Computed values

r2SCAN predicts that C-on-Si substitution near the SiO2/4H-SiC interface in polar-face model 3 (0.8 Å into the 4H-SiC from interface 1, the Si face, (0001), of 4H-SiC against SiO2, at a site bonded to 3 C + 1 O) (remark: one site in one model; the same calculation in HSE06 missed its lab check) has a U_eff = E(q+1) + E(q−1) − 2E(q) at q = 0 of 2.12 eV and a U_eff = E(q+1) + E(q−1) − 2E(q) at q = -1 of 0.83 eV.
r2SCAN gives interstitial C near the interface of Al2O3 on 4H-SiC(0001) (5.4 Å into the 4H-SiC from interface 2, the C face, (000-1), of 4H-SiC against Al2O3, bonded to 1 C + 2 Si at charge +2, bonded to 4 Si at charge -2) (remark: one site in one model; its depth differs with its charge; the same calculation in HSE06 missed its lab check) a U_eff = E(q+1) + E(q−1) − 2E(q) at q = +1 of 0.70 eV and a U_eff = E(q+1) + E(q−1) − 2E(q) at q = 0 of 1.05 eV.
TASK predicts that a Ga vacancy near the interface of SiO2 on the polar faces of GaN (0.6 Å into the GaN from interface 1, the Ga face, (0001), of GaN against SiO2, at a site bonded to 3 N + 1 O) (remark: one site in one model; includes a wider rearrangement of the stack; the carrier is trapped on other atoms nearby; not converged with the cell's size; the same calculation in HSE06 missed its lab check) has a U_eff = E(q+1) + E(q−1) − 2E(q) at q = +3 of 1.63 eV and a U_eff = E(q+1) + E(q−1) − 2E(q) at q = +2 of -0.95 eV.
TASK predicts that a W vacancy near the interface of amorphous HfO2 on monolayer WSe2 (3.2 Å into the monolayer WSe2 from interface 1, at a site bonded to 6 Se) (remark: one site in one model; the carrier is trapped on other atoms nearby; the defect moves or rebonds away from this site; not converged with the cell's size; the same calculation in HSE06 missed its lab check) has a U_eff = E(q+1) + E(q−1) − 2E(q) at q = +2 of 0.46 eV.
r2SCAN gives H_i near the Al2O3/Al0.25Ga0.75N(0001) interface (5.0 Å into the Al0.25Ga0.75N from interface 2, the N face, (000-1), of Al0.25Ga0.75N against Al2O3, bonded to 1 N at charge +1, bonded to 1 Al + 2 Ga at charge -1) (remark: one site in one model; the same calculation in HSE06 missed its lab check) a U_eff = E(q+1) + E(q−1) − 2E(q) at q = 0 of -1.66 eV.
HSE06 gives interstitial H near the interface of SiO2 on Si(001) (model 2) (0.1 Å into the Si from interface 1, bonded to 2 Si at charge +1, bonded to 1 Si at charge -1) (remark: one site in one model; includes a wider rearrangement of the stack; its rebonding leaves an atom further out short of a bond; its depth differs with its charge; this method missed its lab check) a U_eff = E(q+1) + E(q−1) − 2E(q) at q = 0 of -0.17 eV.
r2SCAN predicts that interstitial H near the interface of Si3N4 on the polar faces of Al0.25Ga0.75N (5.7 Å into the amorphous Si3N4 from interface 2, the N face, (000-1), of Al0.25Ga0.75N against Si3N4, bonded to 1 N at charge +1, bonded to 1 Si at charge -1) (remark: one site in one model; its rebonding leaves an atom further out short of a bond; the defect moves or rebonds away from this site; the H stays a proton, with its electrons on the stack's own atoms; its depth differs with its charge; the same calculation in HSE06 missed its lab check) has a U_eff = E(q+1) + E(q−1) − 2E(q) at q = 0 of -3.53 eV.
HISS predicts that near-interface As vacancy in Al2O3/In0.5Ga0.5As(110) (5.0 Å into the In0.5Ga0.5As from interface 1, the upper (110) face of In0.5Ga0.5As against Al2O3, at a site bonded to 2 Ga + 2 In) (remark: one site in one model; includes a wider rearrangement of the stack; the same calculation in HSE06 missed its lab check) has a U_eff = E(q+1) + E(q−1) − 2E(q) at q = 0 of -0.35 eV.
HISS gives N on O's site near the interface of amorphous Al2O3 on amorphous InGaZn4O7 (0.8 Å into the amorphous Al2O3 from interface 1, at a site bonded to 2 Al + 1 Zn) (remark: one site in one model; the same calculation in HSE06 missed its lab check) a U_eff = E(q+1) + E(q−1) − 2E(q) at q = 0 of 2.21 eV.
HISS gives oxygen interstitial near the heterointerface of an amorphous HfO2 film on amorphous InGa3Zn2O8 (0.3 Å into the amorphous InGa3Zn2O8 from interface 1, bonded to 1 O + 2 Zn at charge +1, bonded to 2 Hf + 2 Zn at charge -2) (remark: one site in one model; includes a wider rearrangement of the stack; the same calculation in HSE06 missed its lab check) a U_eff = E(q+1) + E(q−1) − 2E(q) at q = -1 of -0.54 eV.
TASK predicts that V_O near the orthorhombic Hf0.5Zr0.5O2(100)/amorphous Al2O3 interface (3.3 Å into the orthorhombic Hf0.5Zr0.5O2 from interface 1, at a site bonded to 1 Hf + 2 Zr) (remark: one site in one model; the same calculation in HSE06 missed its lab check) has a U_eff = E(q+1) + E(q−1) − 2E(q) at q = +1 of 0.54 eV, a U_eff = E(q+1) + E(q−1) − 2E(q) at q = 0 of 0.91 eV and a U_eff = E(q+1) + E(q−1) − 2E(q) at q = -1 of 0.08 eV.
TASK gives interstitial O near the interface of SiO2 on Si0.75Ge0.25(001) strained to Si (1.8 Å into the Si0.75Ge0.25 from interface 1, bonded to 2 Si at charge 0, bonded to 2 Si at charge -2) (remark: one site in one model; its rebonding leaves an atom further out short of a bond; the defect moves or rebonds away from this site; its depth differs with its charge; the same calculation in HSE06 missed its lab check) a U_eff = E(q+1) + E(q−1) − 2E(q) at q = -1 of -2.62 eV.
TASK gives a threefold-coordinated Ge atom with one dangling bond and three Ge neighbours, near the interface between GeO2 and Ge(110) (0.7 Å into the Ge from interface 2) (remark: one site in one model; the same calculation in HSE06 failed its lab check on Si and SiC) a U_eff = E(q+1) + E(q−1) − 2E(q) at q = 0 of 0.53 eV.
HISS gives Al on Si's site near the interface of SiO2 on the polar faces of Al0.25Ga0.75N (1.3 Å into the amorphous SiO2 from interface 2, the N face, (000-1), of Al0.25Ga0.75N against SiO2, at a site bonded to 1 N + 3 O) (remark: one site in one model; involves a charge at which the stack's own anions bond to each other; the same calculation in HSE06 missed its lab check) a U_eff = E(q+1) + E(q−1) − 2E(q) at q = 0 of -0.21 eV.
TASK predicts that As on Ga's site near the interface of Al2O3 on As-terminated GaAs(001) (2.5 Å into the GaAs from interface 2, the lower As-terminated (001) face of GaAs against Al2O3, at a site bonded to 4 As) (remark: one site in one model; the same calculation in HSE06 missed its lab check) has a U_eff = E(q+1) + E(q−1) − 2E(q) at q = +1 of -0.15 eV.
TASK gives near-interface Ga_Si in an a-SiO2/a-InGaZnO4 stack (0.1 Å into the amorphous SiO2 from interface 1, at a site bonded to 4 O) (remark: one site in one model; involves a charge at which the stack's own anions bond to each other; not converged with the cell's size; the same calculation in HSE06 missed its lab check) a U_eff = E(q+1) + E(q−1) − 2E(q) at q = 0 of 1.04 eV.
TASK predicts that oxygen interstitial near the interface between orthorhombic Hf0.5Zr0.5O2(100) and amorphous SiO2 (0.4 Å into the orthorhombic Hf0.5Zr0.5O2 from interface 2, bonded to 1 Hf + 1 Si + 1 Zr at charge +2, bonded to 1 Hf + 1 Si + 1 Zr at charge -2) (remark: one site in one model; its rebonding leaves an atom further out short of a bond; the defect moves or rebonds away from this site; its depth differs with its charge; the same calculation in HSE06 missed its lab check) has a U_eff = E(q+1) + E(q−1) − 2E(q) at q = +1 of 0.69 eV.
r2SCAN predicts that oxygen vacancy near the a-La2O3/a-SiO2 interface (3.3 Å into the amorphous SiO2 from interface 1, at a site bonded to 2 Si) (remark: one site in one model; the same calculation in HSE06 missed its lab check) has a U_eff = E(q+1) + E(q−1) − 2E(q) at q = +1 of -0.66 eV and a U_eff = E(q+1) + E(q−1) − 2E(q) at q = 0 of 3.87 eV.
r2SCAN gives an O vacancy near the interface of monoclinic ZrO2(001) on amorphous SiO2 (0.6 Å into the amorphous SiO2 from interface 2, at a site bonded to 1 Si + 1 Zr) (remark: one site in one model; not converged with the cell's size; the same calculation in HSE06 missed its lab check) a U_eff = E(q+1) + E(q−1) − 2E(q) at q = +1 of -0.90 eV.
HSE06 predicts that C interstitial defect near the interface between SiO2 and the underlying Si3N4 (1.3 Å into the amorphous SiO2 from interface 2, bonded to 1 N + 1 O + 1 Si at charge +2, bonded to 1 O + 2 Si at charge -2) (remark: one site in one model; the defect moves or rebonds away from this site; this method missed its lab check) has a U_eff = E(q+1) + E(q−1) − 2E(q) at q = -1 of 1.09 eV.
r2SCAN gives H interstitial near the HfO2–Si(001) interface (0.6 Å into the amorphous HfO2 from interface 2, the lower (001) face of Si against HfO2, bonded to 1 O at charge +1, bonded to 1 Si at charge -1) (remark: one site in one model; the same calculation in HSE06 missed its lab check) a U_eff = E(q+1) + E(q−1) − 2E(q) at q = 0 of -1.45 eV.